Relaxed structures from a DFT study of interstitial Na at the Cd core of the Frank partial of interstitial type in CdTe (F-43m)

They can include metastable forms and reference structures, such as a clean host or a free molecule. Learned potentials proposed many of the starting structures, and made any amorphous part.

The defect in the dipole's cell (Cd312NaTe312, charge +1), relaxed in r2SCAN:
625
Lattice="24.1519 -24.6526 0.0031 23.9229 24.6526 -0.1369 0 0 18.5481" pbc="T T T"
Cd 38.903 -4.785 -0.08
Te 33.526 3.307 -0.064
Cd 28.023 4.236 -0.055
Cd 35.802 5.038 -0.088
Te 19.866 7.142 -0.052
Te 28.039 7.091 -0.082
Cd 22.59 8.014 -0.069
Cd 30.707 8.115 -0.11
Te 22.676 10.866 -0.086
Cd 25.371 11.791 -0.104
Cd 17.414 12.199 -0.066
Te 17.388 15.031 -0.093
Te 27.931 -15.617 -0.032
Cd 30.622 -14.764 -0.026
Te 14.684 -12.535 0.006
Te 30.631 -11.947 -0.028
Cd 17.25 -11.26 -0.015
Cd 33.401 -11.349 -0.028
Cd 25.303 -10.853 -0.035
Te 33.358 -8.496 -0.031
Te 17.358 -8.415 -0.011
Cd 12.055 -8.164 0.016
Te 25.335 -8.014 -0.033
Cd 36.134 -7.949 -0.024
Cd 19.933 -7.164 -0.024
Cd 28.037 -7.115 -0.033
Te 12.227 -5.339 0.045
Cd 6.775 -5.111 0.006
Te 36.077 -5.069 0.003
Te 19.963 -4.304 -0.02
Te 28.091 -4.264 -0.028
Cd 30.829 -3.446 -0.027
Cd 22.637 -3.307 -0.025
Te 6.728 -2.291 -0.007
Te 30.837 -0.553 0.009
Te 22.611 -0.45 -0.029
Cd 17.058 0.315 -0.028
Cd 33.547 0.322 -0.046
Cd 25.326 0.462 -0.023
Te 17.019 3.33 0.025
Te 25.305 3.315 -0.044
Cd 19.746 4.258 -0.027
Te 11.859 8.563 0.028
Cd 14.698 8.78 -0.021
Te 14.637 11.651 -0.036
Cd 36.937 0.121 0.232
Cd 11.826 5.806 0.297
Cd 40.49 -1.33 2.011
Te 8.103 1.553 2.004
Te 43.1 -2.334 2.128
Cd 13.679 -1.035 2.095
Te 40.519 1.472 2.138
Cd 34.542 8.697 2.146
Cd 24.141 23.218 2.145
Te 40.251 -5.802 2.196
Cd 43.005 -5.148 2.179
Te 16.006 -4.683 2.235
Cd 8.073 -1.245 2.221
Cd 5.404 2.394 2.172
Cd 45.567 2.399 2.16
Te 12.864 4.115 2.235
Cd 32.115 4.297 2.241
Te 37.415 4.593 2.221
Cd 40.036 5.787 2.188
Te 32.095 7.192 2.209
Cd 26.661 8.019 2.237
Te 26.728 10.868 2.216
Te 34.684 11.536 2.174
Cd 21.374 11.868 2.233
Cd 29.392 11.893 2.198
Te 21.412 14.706 2.207
Te 29.459 14.745 2.186
Cd 24.107 15.594 2.197
Cd 16.085 16.029 2.227
Cd 32.044 15.958 2.182
Te 24.116 18.427 2.173
Cd 26.769 19.409 2.174
Te 24.264 -23.262 2.271
Te 21.386 -19.449 2.284
Cd 24.019 -18.429 2.28
Te 16.024 -16.064 2.304
Te 31.928 -15.748 2.283
Te 23.958 -15.606 2.285
Cd 18.624 -14.893 2.295
Cd 26.618 -14.647 2.281
Te 34.688 -12.346 2.319
Te 18.659 -12.067 2.298
Te 26.617 -11.82 2.288
Cd 13.286 -11.748 2.324
Cd 29.319 -10.965 2.29
Cd 21.273 -10.924 2.288
Te 37.428 -9.045 2.292
Te 21.312 -8.08 2.29
Te 29.326 -8.132 2.292
Cd 15.944 -7.539 2.276
Cd 32.076 -7.436 2.289
Cd 23.982 -7.082 2.29
Te 8.231 -5.865 2.302
Te 32.065 -4.573 2.298
Te 24.025 -4.233 2.289
Cd 18.56 -3.395 2.3
Cd 26.73 -3.319 2.295
Te 2.855 -2.407 2.31
Te 18.504 -0.509 2.299
Te 26.734 -0.464 2.294
Cd 29.448 0.444 2.317
Cd 21.205 0.475 2.287
Te 21.164 3.336 2.291
Te 29.429 3.305 2.269
Cd 23.9 4.229 2.278
Cd 15.651 4.595 2.268
Te 5.058 5.204 2.262
Cd 7.704 6.097 2.271
Te 23.959 7.081 2.253
Te 15.841 7.514 2.284
Cd 18.594 8.225 2.267
Te 18.643 11.085 2.253
Cd 13.343 12.741 2.283
Te 13.427 -8.913 2.354
Cd 10.807 -4.604 2.361
Cd 34.848 -4.002 2.36
Te 34.644 -1.071 2.426
Cd 37.586 1.75 2.37
Cd 10.541 9.482 2.378
Te 10.886 -1.766 2.459
Cd 36.806 -0.359 4.187
Te 39.06 -2.056 4.36
Cd 44.411 -1.435 4.446
Cd 11.785 5.478 4.443
Cd 25.553 -22.24 4.549
Cd 38.916 -4.857 4.507
Te 4.043 1.437 4.477
Te 44.372 1.375 4.479
Cd 8.991 2.361 4.535
Te 41.425 5.055 4.502
Te 35.943 7.978 4.485
Cd 30.711 8.118 4.531
Cd 38.498 9.29 4.484
Te 30.762 10.986 4.518
Cd 25.374 11.798 4.536
Cd 33.294 12.327 4.5
Te 25.431 14.641 4.515
Te 17.372 15.003 4.548
Cd 28.094 15.638 4.505
Cd 20.119 15.7 4.525
Te 20.136 18.523 4.496
Te 28.115 18.478 4.484
Cd 22.824 19.4 4.494
Te 22.881 22.231 4.463
Te 25.309 -19.418 4.59
Cd 20.105 -18.512 4.622
Cd 27.947 -18.444 4.585
Te 20.014 -15.708 4.615
Te 27.926 -15.624 4.595
Cd 30.612 -14.768 4.584
Cd 22.647 -14.651 4.609
Te 14.699 -12.53 4.628
Te 30.627 -11.949 4.608
Te 22.633 -11.822 4.612
Cd 33.388 -11.319 4.639
Cd 17.254 -11.231 4.607
Cd 25.304 -10.85 4.612
Te 9.506 -9.486 4.644
Te 33.357 -8.476 4.621
Te 17.342 -8.387 4.594
Te 25.335 -8.011 4.613
Cd 36.144 -7.984 4.63
Cd 19.933 -7.176 4.609
Cd 28.038 -7.114 4.617
Cd 6.805 -5.078 4.598
Te 19.973 -4.315 4.599
Te 28.09 -4.263 4.621
Cd 14.694 -3.938 4.629
Cd 30.833 -3.456 4.621
Cd 22.644 -3.306 4.604
Te 6.848 -2.248 4.565
Cd 4.165 -1.383 4.599
Te 22.626 -0.45 4.599
Cd 17.107 0.415 4.626
Cd 33.432 0.41 4.632
Cd 25.342 0.463 4.615
Cd 41.738 2.257 4.551
Te 25.311 3.315 4.598
Te 33.56 3.347 4.55
Te 16.972 3.371 4.588
Cd 28.027 4.237 4.59
Cd 19.726 4.259 4.6
Te 8.979 5.166 4.596
Cd 35.852 5.157 4.57
Te 19.864 7.142 4.588
Te 28.042 7.092 4.556
Cd 22.589 8.015 4.574
Te 11.843 8.323 4.631
Cd 14.65 8.745 4.588
Te 22.68 10.868 4.551
Te 14.6 11.612 4.603
Cd 17.38 12.167 4.569
Cd 12.029 -8.119 4.673
Te 12.142 -5.286 4.749
Te 36.098 -5.102 4.671
Te 14.593 -1.079 4.683
Te 30.774 -0.558 4.667
Te 11.733 1.765 4.939
Cd 11.562 -1.095 5.085
Cd 37.825 1.974 5.354
Cd 40.497 -1.404 6.703
Te 40.232 -5.803 6.838
Cd 42.989 -5.163 6.818
Te 43.114 -2.352 6.76
Te 7.697 1.395 6.801
Te 40.267 1.382 6.77
Cd 45.627 2.391 6.78
Te 37.394 4.39 6.792
Cd 39.901 5.754 6.764
Te 32.098 7.189 6.847
Cd 34.537 8.706 6.821
Te 34.683 11.54 6.824
Cd 29.392 11.892 6.839
Te 21.413 14.702 6.844
Te 29.451 14.744 6.828
Cd 24.107 15.599 6.832
Cd 32.029 15.968 6.82
Te 24.13 18.433 6.81
Cd 26.788 19.414 6.801
Cd 24.17 23.235 6.762
Te 24.332 -23.244 6.891
Te 21.424 -19.453 6.926
Te 29.212 -19.401 6.916
Cd 24.044 -18.418 6.912
Te 16 -16.083 6.934
Te 31.911 -15.71 6.915
Te 23.982 -15.595 6.922
Cd 18.596 -14.899 6.925
Cd 26.643 -14.634 6.92
Te 34.694 -12.394 6.933
Te 18.642 -12.066 6.927
Cd 13.295 -11.77 6.948
Te 26.644 -11.803 6.926
Cd 21.258 -10.927 6.931
Cd 29.345 -10.927 6.927
Te 37.429 -9.059 6.947
Te 21.303 -8.08 6.931
Te 29.382 -8.086 6.93
Cd 15.975 -7.602 6.942
Cd 32.131 -7.334 6.937
Cd 23.972 -7.078 6.93
Te 8.169 -5.855 6.949
Te 16.095 -4.752 6.93
Te 32.181 -4.458 6.938
Te 24.016 -4.228 6.93
Cd 18.608 -3.379 6.918
Cd 26.722 -3.316 6.939
Te 2.885 -2.399 6.903
Te 35.051 -0.81 6.876
Te 18.551 -0.501 6.922
Te 26.728 -0.46 6.95
Cd 21.238 0.482 6.918
Cd 5.094 2.442 6.879
Te 21.158 3.344 6.92
Te 29.439 3.307 6.909
Cd 23.894 4.232 6.914
Cd 32.131 4.291 6.868
Cd 7.721 6.151 6.904
Te 23.963 7.083 6.892
Te 15.817 7.504 6.922
Cd 26.665 8.021 6.874
Cd 18.589 8.223 6.906
Cd 10.543 9.414 6.921
Te 26.728 10.869 6.855
Te 18.636 11.08 6.889
Cd 21.37 11.863 6.868
Cd 13.341 12.73 6.931
Cd 16.085 16.029 6.867
Te 13.443 -8.938 6.967
Cd 34.964 -3.788 6.973
Cd 8.088 -1.419 6.954
Cd 29.44 0.446 6.997
Cd 15.913 4.551 6.978
Cd 10.697 -4.526 7.082
Te 12.986 4.733 7.1
Te 10.762 -1.758 7.6
Te 12.036 2.146 7.646
Te 14.542 -0.91 8.821
Cd 37.067 0.046 8.822
Cd 9.242 2.522 8.803
Te 39.041 -2.048 9.017
Te 44.282 1.393 9.041
Cd 44.42 -1.417 9.072
Cd 41.629 2.3 9.093
Cd 35.888 5.022 9.15
Te 41.386 5.089 9.071
Te 35.982 7.881 9.091
Cd 38.492 9.285 9.117
Cd 33.288 12.337 9.143
Cd 28.081 15.629 9.146
Te 20.143 18.533 9.132
Te 28.082 18.466 9.135
Cd 22.828 19.422 9.12
Te 22.896 22.252 9.081
Te 25.306 -19.405 9.237
Cd 20.086 -18.517 9.228
Cd 27.942 -18.428 9.239
Te 20.009 -15.707 9.238
Te 27.936 -15.611 9.244
Cd 22.643 -14.654 9.236
Te 30.635 -11.938 9.247
Te 22.64 -11.823 9.243
Cd 33.404 -11.338 9.249
Cd 25.31 -10.843 9.242
Te 33.362 -8.483 9.248
Te 25.347 -8.003 9.243
Cd 28.051 -7.1 9.244
Cd 38.915 -4.845 9.167
Te 28.12 -4.247 9.248
Cd 14.666 -3.754 9.156
Cd 17.056 0.316 9.248
Te 3.962 1.424 9.232
Te 25.311 3.317 9.233
Te 33.554 3.337 9.194
Cd 28.029 4.24 9.225
Cd 19.745 4.261 9.249
Te 9.061 5.262 9.213
Te 19.865 7.145 9.224
Te 28.042 7.094 9.195
Cd 22.588 8.018 9.208
Cd 30.713 8.111 9.169
Te 22.674 10.87 9.19
Te 30.764 10.982 9.156
Te 14.637 11.652 9.247
Cd 25.368 11.795 9.174
Cd 17.415 12.195 9.212
Te 25.419 14.637 9.156
Te 17.387 15.027 9.189
Cd 20.136 15.712 9.165
Cd 25.488 -22.228 9.255
Cd 30.626 -14.756 9.25
Te 14.69 -12.532 9.272
Cd 17.255 -11.257 9.256
Te 9.507 -9.482 9.273
Te 17.362 -8.412 9.262
Cd 12.055 -8.165 9.292
Cd 36.137 -7.941 9.261
Cd 19.937 -7.161 9.251
Te 12.227 -5.339 9.321
Cd 6.772 -5.11 9.285
Te 36.087 -5.055 9.29
Te 19.967 -4.301 9.255
Cd 30.86 -3.421 9.257
Cd 22.641 -3.304 9.253
Te 6.723 -2.29 9.271
Cd 4.062 -1.397 9.261
Te 30.931 -0.529 9.261
Te 22.619 -0.446 9.251
Cd 33.657 0.407 9.274
Cd 25.335 0.464 9.271
Te 17.019 3.331 9.3
Te 11.86 8.564 9.303
Cd 14.698 8.781 9.256
Cd 11.827 5.806 9.571
Cd 37.738 1.975 10.534
Cd 40.528 -1.374 11.306
Te 8.108 1.553 11.278
Te 43.139 -2.345 11.394
Cd 13.677 -1.037 11.369
Cd 5.412 2.398 11.444
Cd 45.49 2.384 11.378
Cd 39.993 5.792 11.402
Cd 34.571 8.672 11.407
Te 34.695 11.516 11.446
Te 24.105 18.438 11.449
Cd 24.12 23.224 11.429
Te 24.204 -23.257 11.532
Te 21.392 -19.451 11.548
Cd 15.945 -7.54 11.548
Te 40.243 -5.797 11.483
Cd 42.999 -5.153 11.456
Te 16.008 -4.683 11.508
Cd 8.073 -1.245 11.495
Te 40.415 1.419 11.451
Te 29.444 3.299 11.539
Te 12.865 4.119 11.512
Cd 32.13 4.285 11.519
Cd 15.653 4.596 11.543
Te 37.414 4.574 11.487
Te 5.064 5.208 11.538
Cd 7.709 6.103 11.547
Te 23.96 7.083 11.528
Te 32.111 7.182 11.48
Cd 26.663 8.02 11.514
Cd 18.594 8.229 11.544
Te 26.729 10.868 11.491
Te 18.643 11.089 11.533
Cd 21.373 11.871 11.511
Cd 29.394 11.892 11.474
Te 21.41 14.709 11.49
Te 29.459 14.744 11.461
Cd 24.102 15.605 11.473
Cd 16.085 16.035 11.508
Cd 32.044 15.958 11.462
Cd 26.76 19.415 11.45
Cd 24.019 -18.423 11.55
Te 16.02 -16.053 11.57
Te 31.931 -15.741 11.558
Te 23.965 -15.598 11.557
Cd 18.62 -14.889 11.561
Cd 26.624 -14.632 11.555
Te 34.69 -12.337 11.594
Te 18.662 -12.061 11.571
Cd 13.29 -11.755 11.592
Te 26.634 -11.803 11.562
Cd 21.276 -10.918 11.562
Cd 29.336 -10.933 11.564
Te 37.425 -9.025 11.581
Te 13.431 -8.919 11.627
Te 21.32 -8.073 11.565
Te 29.36 -8.097 11.566
Cd 32.109 -7.369 11.564
Cd 23.991 -7.074 11.565
Te 8.231 -5.866 11.578
Cd 10.807 -4.607 11.637
Te 32.134 -4.5 11.579
Te 24.041 -4.224 11.562
Cd 34.92 -3.868 11.644
Cd 18.56 -3.394 11.573
Cd 26.748 -3.308 11.569
Te 2.836 -2.401 11.588
Te 18.505 -0.508 11.573
Te 26.787 -0.453 11.567
Cd 29.525 0.435 11.583
Cd 21.205 0.477 11.562
Te 21.166 3.339 11.565
Cd 23.902 4.232 11.553
Te 15.843 7.516 11.56
Cd 13.342 12.758 11.562
Te 10.884 -1.769 11.735
Te 34.832 -0.921 11.653
Cd 10.544 9.49 11.652
Cd 37.081 -0.01 13.167
Te 39.057 -2.032 13.625
Cd 44.372 -1.427 13.748
Te 4.035 1.44 13.736
Te 44.313 1.387 13.729
Te 41.406 5.097 13.736
Cd 11.787 5.483 13.72
Cd 38.492 9.28 13.747
Te 22.851 22.244 13.748
Cd 25.543 -22.237 13.783
Cd 38.9 -4.827 13.791
Te 6.843 -2.246 13.837
Cd 41.682 2.309 13.799
Cd 8.996 2.363 13.808
Te 33.536 3.307 13.842
Cd 35.771 5.09 13.756
Te 28.05 7.088 13.826
Te 35.953 7.926 13.752
Cd 22.589 8.016 13.848
Cd 30.722 8.111 13.797
Te 22.681 10.869 13.827
Te 30.767 10.98 13.79
Cd 25.374 11.799 13.808
Cd 17.38 12.179 13.847
Cd 33.304 12.312 13.77
Te 25.431 14.642 13.786
Te 17.367 15.016 13.834
Cd 28.093 15.639 13.777
Cd 20.114 15.71 13.807
Te 20.124 18.534 13.784
Te 28.114 18.479 13.754
Cd 22.812 19.412 13.771
Te 25.31 -19.414 13.859
Cd 20.104 -18.507 13.871
Cd 27.948 -18.437 13.857
Te 20.016 -15.701 13.882
Te 27.929 -15.617 13.867
Cd 30.615 -14.755 13.857
Cd 22.65 -14.645 13.878
Te 14.696 -12.536 13.902
Te 30.634 -11.936 13.881
Te 22.64 -11.816 13.885
Cd 33.394 -11.297 13.911
Cd 17.25 -11.232 13.877
Cd 25.311 -10.843 13.884
Te 9.511 -9.499 13.916
Te 33.362 -8.452 13.893
Te 17.342 -8.387 13.867
Cd 12.032 -8.126 13.947
Te 25.348 -8.003 13.886
Cd 36.14 -7.917 13.907
Cd 19.933 -7.174 13.881
Cd 28.051 -7.103 13.891
Cd 6.803 -5.075 13.872
Te 19.976 -4.313 13.871
Te 28.111 -4.252 13.893
Cd 14.695 -3.941 13.902
Cd 30.851 -3.425 13.904
Cd 22.647 -3.303 13.873
Cd 4.16 -1.38 13.871
Te 30.872 -0.536 13.938
Te 22.637 -0.447 13.866
Cd 17.106 0.415 13.9
Cd 25.357 0.462 13.873
Te 25.317 3.314 13.868
Te 16.972 3.37 13.862
Cd 28.036 4.232 13.859
Cd 19.726 4.26 13.874
Te 8.981 5.169 13.87
Te 19.864 7.143 13.863
Te 11.845 8.327 13.904
Cd 14.652 8.75 13.862
Te 14.601 11.618 13.876
Te 12.144 -5.293 14.023
Te 36.079 -5.03 13.977
Te 14.594 -1.083 13.956
Cd 33.607 0.312 14.02
Te 11.737 1.765 14.212
Cd 11.564 -1.094 14.358
Cd 37.744 2.047 14.737
Cd 40.398 -1.365 16.001
Cd 45.653 2.394 15.978
Cd 39.953 5.819 16.02
Cd 24.166 23.233 16.035
Te 24.354 -23.244 16.141
Te 40.211 -5.767 16.132
Cd 42.969 -5.134 16.095
Te 43.039 -2.318 16.055
Te 7.694 1.396 16.068
Te 40.328 1.435 16.099
Cd 5.089 2.442 16.139
Te 37.367 4.541 16.07
Te 32.098 7.184 16.123
Cd 26.668 8.018 16.142
Cd 34.549 8.68 16.082
Te 26.73 10.866 16.125
Te 34.691 11.518 16.095
Cd 21.37 11.866 16.143
Cd 29.393 11.891 16.106
Te 21.413 14.705 16.12
Te 29.452 14.742 16.097
Cd 24.108 15.597 16.103
Cd 32.031 15.966 16.087
Cd 16.077 16.062 16.148
Te 24.132 18.43 16.075
Cd 26.789 19.414 16.072
Te 21.412 -19.455 16.183
Te 29.211 -19.401 16.188
Cd 24.037 -18.42 16.179
Te 16.001 -16.039 16.218
Te 31.912 -15.708 16.187
Te 23.98 -15.597 16.192
Cd 18.61 -14.882 16.192
Cd 26.643 -14.633 16.193
Te 34.695 -12.39 16.201
Te 18.643 -12.053 16.201
Cd 13.296 -11.777 16.223
Te 26.647 -11.802 16.199
Cd 21.262 -10.922 16.202
Cd 29.348 -10.921 16.202
Te 37.425 -9.046 16.206
Te 13.444 -8.944 16.242
Te 21.303 -8.076 16.203
Te 29.39 -8.081 16.205
Cd 15.975 -7.604 16.215
Cd 32.139 -7.315 16.214
Cd 23.973 -7.077 16.199
Te 8.171 -5.857 16.219
Te 16.095 -4.754 16.204
Te 32.194 -4.441 16.218
Te 24.015 -4.228 16.2
Cd 18.608 -3.38 16.19
Cd 26.721 -3.317 16.203
Te 2.883 -2.399 16.175
Cd 8.089 -1.417 16.223
Te 18.551 -0.502 16.193
Te 26.733 -0.461 16.21
Cd 29.451 0.434 16.232
Cd 21.239 0.481 16.183
Te 21.159 3.342 16.191
Te 29.437 3.299 16.183
Cd 23.895 4.23 16.181
Cd 32.128 4.288 16.153
Cd 7.72 6.153 16.177
Te 23.965 7.081 16.163
Te 15.817 7.504 16.194
Cd 18.589 8.223 16.179
Cd 10.544 9.419 16.194
Te 18.637 11.081 16.162
Cd 13.341 12.742 16.198
Cd 34.96 -3.655 16.298
Te 35.121 -0.718 16.335
Cd 15.913 4.551 16.252
Cd 10.699 -4.527 16.353
Te 12.986 4.733 16.375
Te 10.762 -1.758 16.872
Te 12.033 2.147 16.919
Te 14.543 -0.91 18.094
Cd 9.234 2.522 18.075
Te 38.934 -1.98 18.324
Te 44.484 1.35 18.328
Cd 41.903 2.26 18.337
Na 38.791 2.993 18.329
Cd 14.667 -3.755 18.429
Cd 44.415 -1.474 18.352
Te 41.392 5.062 18.353
Te 35.965 7.887 18.393
Cd 38.484 9.281 18.412
Te 30.762 10.985 18.427
Cd 33.288 12.335 18.404
Te 25.422 14.633 18.425
Cd 28.083 15.625 18.416
Cd 20.135 15.724 18.436
Te 20.143 18.546 18.398
Te 28.086 18.463 18.404
Cd 22.839 19.405 18.392
Te 22.904 22.236 18.356
Cd 25.493 -22.227 18.514
Te 25.296 -19.407 18.507
Cd 20.114 -18.515 18.5
Cd 27.936 -18.434 18.51
Te 20.003 -15.712 18.511
Cd 22.642 -14.662 18.509
Te 22.633 -11.831 18.515
Te 9.507 -9.484 18.541
Cd 4.07 -1.397 18.527
Te 3.967 1.424 18.497
Te 9.059 5.262 18.486
